DFT results

Compound, Symmetry, Theory, "Electrons per atom (filled shells, C 2p)", "Band centre from the valence band top (filled shells, C 2p) [eV]", "Electrons per atom (filled shells, H 1s)", "Band centre from the valence band top (filled shells, H 1s) [eV]", "Electrons per atom (filled shells, O 2p)", "Band centre from the valence band top (filled shells, O 2p) [eV]"
C15H12O7, P-1, r²SCAN+rVV10, 2.6, -5.43, 0.7, -5.89, 4.5, -4.32